| formula | symmetry | system | theory | remark | result |
|---|---|---|---|---|---|
| NbTiN2 | P4/nmm | at the lattice parameters of HfTiN2 | PW91 | - | density of states within about 0.2 eV of the Fermi level 0.482 states/eV per atom |
| TiWSi | P3m1 | - | LDA | - | density of states within about 0.2 eV of the Fermi level 0.600 states/eV per atom; mean Fermi velocity 2.257 10⁵ m/s |
| Nb4Al2CN | P-3m1 | - | RPBE | - | density of states within about 0.2 eV of the Fermi level 0.420 states/eV per atom |
| GaAl2AsN4 | I-42m | - | PBEsol | - | density of states within about 0.2 eV of the Fermi level 0.122 states/eV per atom |
| Ta2VCN2 | P3m1 | - | PBE | - | density of states within about 0.2 eV of the Fermi level 0.494 states/eV per atom |
| D022 niobium trialuminide | I4/mmm | uniaxial strain ε = +2% along [110] | PBE | - | density of states within about 0.2 eV of the Fermi level 0.136 states/eV per atom; energy relative to the unstrained cell 5.527 meV/atom; uniaxial stress, positive in tension 5.391 GPa |
| CaPd2As2 | I4/mmm | - | PBEsol | - | density of states within about 0.2 eV of the Fermi level 0.363 states/eV per atom; shear modulus (Hill average) 30.63 GPa; Young's modulus (Hill average) 83.43 GPa; elastic constant C11 149.7 GPa; elastic constant C12 56.26 GPa; elastic constant C13 86.18 GPa |
| TiHfCN | P4/mmm | - | PBE+SOC | - | density of states within about 0.2 eV of the Fermi level 0.286 states/eV per atom; mean Fermi velocity 6.811 10⁵ m/s |
| Ba2CaN2 | I4/mmm | - | TPSS | doubtful | density of states within about 0.2 eV of the Fermi level 0.753 states/eV per atom |
| rock-salt TaC | Fm-3m | - | r2SCAN | - | density of states within about 0.2 eV of the Fermi level 0.305 states/eV per atom; mean Fermi velocity 9.961 10⁵ m/s |
| ordered PtGe0.5Si0.5 | P4/mmm | - | LDA (VWN) | - | density of states within about 0.2 eV of the Fermi level 0.480 states/eV per atom; mean Fermi velocity 6.787 10⁵ m/s |
| fluorite-type PtGa2 | Fm-3m | +1% biaxial strain parallel to (110) | PBEsol | - | density of states within about 0.2 eV of the Fermi level 0.383 states/eV per atom; mean Fermi velocity 10.40 10⁵ m/s; Drude plasma energy (mean over directions) 8.231 eV; resistivity times mean free path, ρλ (mean over directions) 8.106 10⁻¹⁶ Ω m²; mean in-plane stress, positive in tension 1.058 GPa |